Simulation summary

Formula; Functional; Remark; Result
Ca(001)/ReB2(10−10); r²SCAN+rVV10; -; "W_sep 2.82 J/m²; Wad (capped at 2γ_metal) 1.10 J/m²; angle of contact 0 degrees; metal–substrate distance 2.19 angstrom"
Mo(110)/PbWO4(001); r²SCAN+rVV10; this method failed a lab check: a work of adhesion's change between two substrates; "W_sep 1.50 J/m²; Wad (capped at 2γ_metal) 1.50 J/m²; angle of contact 124 degrees"
Zn3P2(101) with a GaGeTe(0001) overlayer; r²SCAN+rVV10; -; "W_sep 0.39 J/m²; closest atomic contact across the interface 2.80 angstrom; dipole-induced potential shift at the interface -0.70 eV"
MgSe2(100) with a LuIr2(111) overlayer; r²SCAN+rVV10; this method failed a lab check: work of separation; W_sep 3.00 J/m²
Pb(111)/YTaO4(010); r²SCAN+rVV10; this method failed a lab check: a work of adhesion's change between two substrates; "W_sep 0.37 J/m²; Wad (capped at 2γ_metal) 0.37 J/m²; angle of contact 102 degrees"
Cu2CdSnS4(001) with a WN(10-12) overlayer; r²SCAN+rVV10; this method failed a lab check: work of separation; W_sep 2.79 J/m²
F-43m CdTe(111)B on Fm-3m HfO2(111); r²SCAN+rVV10; -; "W_sep 0.45 J/m²; closest atomic contact across the interface 2.15 angstrom; dipole-induced potential shift at the interface -0.15 eV"
YN(100) with a ThCu2P2(0001) overlayer; r²SCAN+rVV10; -; "W_sep 1.57 J/m²; closest atomic contact across the interface 1.96 angstrom; dipole-induced potential shift at the interface 1.35 eV"